Cd$_{5}$SeTe$_{4}$ in R3m, (010) slab, slab thickness = 6.9 Å | PBE | nearest-neighbor distance averaged over all atoms 2.762 Å | extent of the slab's atomic coordinates along the surface normal 5.079 Å | shortest interatomic distance d$_{min}$ 2.616 Å
Al$_{3}$V$_{3}$C$_{4}$O$_{4}$ in Pm, Vac$_\text{V}^{0}$ center (next to 2 C and 3 O), 28-atom supercell | HSE06 | net spin magnetic moment per cell 3 μ_B | highest spin magnetic moment among all atomic sites 1.020 μ_B